{"compound": "PbZrSi3Ge5", "space_group": "Imm2, No. 44", "method": "DFT (PBEsol)", "formation energy per atom [eV/atom]": 0.24}
{"compound": "BeCd3S2Se2", "space_group": "Cmm2, No. 35", "system": "Ga incorporated on the Be sublattice, 1 in 4", "method": "DFT (PBEsol)", "calculated widest band gap in the vicinity of the Fermi level [eV]": 1.026, "calculated energy gap between occupied and unoccupied states [eV]": 0.000}
{"compound": "antifluorite Li2Te", "space_group": "Fm-3m", "method": "PBE+D3(BJ)+SOC", "calculated minimum vertical band gap [eV]": 2.967}
{"compound": "HfTaSe2Te2", "space_group": "Pm", "system": "sheet, 1 layer", "method": "DFT-LDA", "remark": "doubtful", "electron work function [eV]": 5.06}
{"compound": "alpha-Ta2C", "space_group": "P-3m1", "system": "(10-10) surface, 13.4 Å film", "method": "DFT (PBEsol)", "electronic density of states near the Fermi level (within about 0.2 eV) [states/eV per atom]": 0.643}
{"compound": "ordered Sc0.6In0.4N", "space_group": "Immm, No. 71", "method": "PET-MAD-S 1.6 (machine-learned potential)", "lowest q = 0 optical phonon frequency ν_opt (minus sign if imaginary) [cm^-1]": 118.4}
{"compound": "Zn2GaAl3O8", "space_group": "R-3m", "method": "HSE06 hybrid DFT", "calculated widest band gap in the vicinity of the Fermi level [eV]": 5.226, "calculated energy gap between occupied and unoccupied states [eV]": 5.226}
{"compound": "ordered TiSi0.875Ge0.125", "space_group": "C2/m, No. 12", "system": "neutral vacant Ti site (site 3 of 3), 32-atom cell", "method": "r2SCAN meta-GGA", "electronic density of states near the Fermi level (within about 0.4 eV) [states/eV per atom]": 0.564}